zinc blende GaN (110) (F$\bar{4}$3m, #216), 6.4 Å film
functional: PBEsol+D3(BJ)
remark: doubtful: it includes the strain energy of another functional's geometry
γ$_{surf}$: 2.45 J m-2

FeB-type TiSi (001), 7.5 Å film
functional: GGA-PBE
γ$_{surf}$: 2.43 J m-2

MgCdZn$_{4}$O$_{6}$ (010) (Cm, #8), 5.0 Å film
functional: GGA-PBE
γ$_{surf}$: 0.87 J m-2

SiC (11$\bar{2}$0) (R$\bar{3}$m, #166), 13.9 Å film
functional: GGA-PBEsol
γ$_{surf}$: 2.61 J m-2
measured: SiC (phase not stated): mean surface energy = 2.8 J/m² (ceramic)

tetragonal CsO$_{2}$ (001), 14.3 Å film
functional: MACE-MPA-0 (machine-learned potential)
γ$_{surf}$: 0.16 J m-2

alpha-CuInSe$_{2}$ (110), 4.2 Å film
functional: GGA-PBEsol
remark: doubtful: it includes the strain energy of another functional's geometry
γ$_{surf}$: 0.36 J m-2

AuCu3-type YSn$_{3}$ (111) (Pm$\bar{3}$m, #221), 8.1 Å film
functional: PW91
remark: doubtful: it includes the strain energy of another functional's geometry
γ$_{surf}$: 0.38 J m-2

TaB (001) (Fm$\bar{3}$m, #225), 18.4 Å film
functional: GGA-PBE
γ$_{surf}$: 2.18 J m-2

CuAl$_{3}$ (010) (C2/m, #12), 5.6 Å film
functional: GGA-PBEsol
γ$_{surf}$: 1.15 J m-2

TiGeSi (110) (F222, #22), 8.4 Å film
functional: DFT-LDA
remark: doubtful: it includes the strain energy of another functional's geometry
γ$_{surf}$: 2.21 J m-2

LiFeAs (100) (P4/nmm, #129), 5.7 Å film
functional: GGA-PBEsol
remark: doubtful: it includes the strain energy of another functional's geometry
γ$_{surf}$: 1.34 J m-2

TiAl$_{4}$ (100) (C2/m, #12), 10.9 Å film
functional: DFT-LDA
γ$_{surf}$: 1.59 J m-2

MAX-phase Ti$_{2}$AlN (11$\bar{2}$0), 7.5 Å film
functional: r²SCAN
γ$_{surf}$: 2.40 J m-2

zinc-blende ZnS (F-43m), (110) surface, 7.6 Å film
functional: DFT-LDA
remark: doubtful: it includes the strain energy of another functional's geometry
γ$_{surf}$: 0.63 J m-2

Zn5SSe4 (I-4m2), (100) surface, 7.9 Å film
functional: GGA-PBEsol
γ$_{surf}$: 0.42 J m-2

InGaAlSb$_{3}$ (100) (Imm2, #44), 11.1 Å film
functional: PET-OMat-S (machine-learned potential)
γ$_{surf}$: 0.43 J m-2

InGaNAs (11$\bar{2}$0) (P3m1, #156), 7.5 Å film
functional: GGA-PBEsol
γ$_{surf}$: 0.53 J m-2

TiSnO$_{4}$ (010) (Cmmm, #65), 10.1 Å film
functional: GGA-PBE
γ$_{surf}$: 0.73 J m-2

V2CN (P4/mmm), (110) surface, 4.1 Å film
functional: GGA-PBE
γ$_{surf}$: 1.17 J m-2

TaNbC$_{2}$ (11$\bar{2}$0) (P$\bar{6}$m2, #187), 4.5 Å film
functional: SevenNet-l3i5 (machine-learned potential)
γ$_{surf}$: 2.70 J m-2

chalcostibite CuSbS$_{2}$ (100), 6.0 Å film
functional: r²SCAN
γ$_{surf}$: 0.47 J m-2

CuPt-ordered InGaSb$_{2}$ (11$\bar{2}$0) (R3m, #160), 4.5 Å film
functional: GGA-PBE
γ$_{surf}$: 0.30 J m-2

LiCaP (P-62m), (10-10) surface, 12.0 Å film
functional: GGA-PBEsol
γ$_{surf}$: 1.08 J m-2

zinc-blende InP (F-43m), (110) surface, 10.5 Å film
functional: r²SCAN
remark: doubtful: it includes the strain energy of another functional's geometry
γ$_{surf}$: 0.72 J m-2
measured: surface energy = 0.86 J/m² (single crystal, (110) face, indentation bend fracture)